{"compound": "ZrSrTe6", "system": "2D sheet, +1.5% biaxial strain in its plane", "method": "AM05", "remark": "doubtful", "work function [eV]": 4.58}
{"compound": "TeMoO6", "system": "sheet", "method": "hybrid DFT (HSE06)", "remark": "doubtful: this k-mesh is coarse for a metal", "work function [eV]": 9.11}
{"compound": "HfSeTe", "system": "2D sheet, +1.2% biaxial strain in its plane", "method": "optB88-vdW", "work function [eV]": 5.04}
{"compound": "W2SnS5Se", "system": "2D sheet", "method": "DFT (PBE)", "remark": "doubtful", "work function [eV]": 5.33}
{"compound": "MoReS4", "system": "sheet", "method": "PW91", "work function [eV]": 4.53}
{"compound": "HfSnS2Se2", "system": "sheet, -1.6% biaxial strain in its plane", "method": "DFT (PBEsol)", "work function [eV]": 5.97}
{"compound": "CeTe3", "system": "2D sheet, +1% biaxial strain in its plane", "method": "r2SCAN+rVV10", "work function [eV]": 5.02}
{"compound": "ReMoS2Se2", "system": "2D sheet, +0.75% biaxial strain in its plane", "method": "PBE+SOC", "remark": "doubtful", "work function [eV]": 4.05}
{"compound": "CrFeO4", "system": "2D sheet, -1.5% uniaxial strain in its plane, at right angles to a shortest lattice vector", "method": "DFT (PBEsol)", "work function [eV]": 7.04}
{"compound": "MoS2", "system": "sheet, -1% biaxial strain in its plane", "method": "r2SCAN+rVV10", "work function [eV]": 5.86}
{"compound": "FeSe", "system": "2D sheet, +1.5% biaxial strain in its plane", "method": "PW91+SOC", "remark": "doubtful", "work function [eV]": 4.48}
{"compound": "MnPTe3", "system": "2D sheet", "method": "DFT (PBEsol)", "work function [eV]": 4.31}
{"compound": "TaSe2", "system": "2D sheet, -0.75% uniaxial strain along a shortest lattice vector", "method": "DFT (r2SCAN)", "work function [eV]": 5.54}
{"compound": "WMo3SeTe7", "system": "sheet", "method": "DFT (PBEsol)", "remark": "doubtful", "work function [eV]": 4.50}
{"compound": "PbZrPBr", "system": "2D sheet, +1.6% biaxial strain in its plane", "method": "DFT (PBEsol)", "work function [eV]": 4.25}
{"compound": "TiF3", "system": "2D sheet", "method": "DFT (PBEsol)", "work function [eV]": 4.65}